diamond cubic Si (Fd-3m), interstitial N, charge -1, C2 symmetry, local vibrational mode: the highest of 2, an asymmetric Si-N-Si stretch | DFT (r2SCAN) | kinetic energy distribution (KED) fraction for the N atom in the defect 0.80 | greater of the fractional contributions to the mode kinetic energy from the 2 Si neighbours 1.64 Å away from the N of the defect 0.10 | squared amplitude of the normalised mass-weighted eigenvector on a Si atom 1.64 Å from the defect N, smaller of 2 such values 0.10 | angle between ⟨111⟩ and the displacement of the defect N atom 1 deg
m-HfO2, Ta_Hf–C_O, charge +2, at a 3-fold site of O, C1 symmetry, local vibrational mode: the only one, mainly a stretch of O-C | DFT (r2SCAN) | kinetic energy distribution (KED) fraction for the C atom in the defect 0.68 | mode kinetic energy fraction on O at 1.45 Å from the defect's C 0.25
4H-SiC, O_i–H_i, 4H polytype, charge +1, Cs symmetry, local vibrational mode: the 7th highest of 7, in a phonon gap | DFT (r2SCAN) | kinetic energy distribution (KED) fraction for the O atom in the defect 0.22 | fractional contribution to the mode kinetic energy from a C neighbour 1.09 Å away from the H of the defect 0.15 | modal KE fraction (nearby Si, higher value of 2) 0.11 | fraction of the mode's kinetic energy on a nearby Si atom (smaller contribution of 2 such atoms) 0.11 | fractional contribution to the mode kinetic energy from a Si neighbour 1.75 Å away from the O of the defect 0.07 | fractional contribution to the mode kinetic energy from a Si neighbour 1.74 Å away from the O of the defect 0.03
α-quartz SiO2 (P3221), Al on Si's site next to C on O's site, charge +3, C1 symmetry, local vibrational mode: the only one, mainly a stretch of O-C | DFT (r2SCAN) (remark: the structure may be metastable in r2SCAN) | kinetic energy distribution (KED) fraction for the C atom in the defect 0.59 | mode kinetic energy fraction on O at 1.12 Å from the defect's C 0.41 | angle between the c axis and the displacement of the defect C atom 49 deg
indium gallium zinc oxide (InGaZnO4) (P2/m, No. 10), Zn_Ga–Si_Ga, Ga and Zn ordered in rows, charge 0, C1 symmetry, local vibrational mode: the 4th highest of 4 | DFT (r2SCAN) | kinetic energy distribution (KED) fraction for the Si atom in the defect 0.28 | mode kinetic energy fraction on O at 1.67 Å from the defect's Si 0.27 | mode kinetic energy fraction on O at 1.68 Å from the defect's Si 0.21 | mode kinetic energy fraction on O at 1.64 Å from the defect's Si 0.09 | mode kinetic energy fraction on O at 1.63 Å from the defect's Si 0.07
α-Al2O3 (R-3c), Y on Al's site next to interstitial H, charge -1, C3 symmetry, local vibrational mode: the highest of 2, an asymmetric Al-H-Y stretch | DFT (r2SCAN) | kinetic energy distribution (KED) fraction for the H atom in the defect 0.99 | angle between the c axis and the displacement of the defect H atom 0 deg
CuAu-type In0.5Ga0.5As, H_i–V_As, In and Ga in alternate (001) planes (the real alloy is mostly random), charge 0, Cs symmetry, local vibrational mode: the highest of 3, mainly a stretch of Ga-H | DFT (r2SCAN) (remark: the structure may be metastable in r2SCAN) | kinetic energy distribution (KED) fraction for the H atom in the defect 0.99 | angle between the c axis and the displacement of the defect H atom 55 deg
gallium nitride (GaN), H_i–Al_Ga, charge +1, Cs symmetry, local vibrational mode: the 3rd highest of 6, in a phonon gap | DFT (r2SCAN) | kinetic energy distribution (KED) fraction for the H atom in the defect 0.23 | modal KE fraction (nearby N, higher value of 2) 0.20 | mode kinetic energy fraction on N at 1.01 Å from the defect's H 0.11 | fractional contribution to the mode kinetic energy from a Ga neighbour 1.92 Å away from the H of the defect 0.03 | fraction of the mode's kinetic energy on a nearby N atom (smaller contribution of 2 such atoms) 0.03 | angle between the c axis and the displacement of the defect H atom 88 deg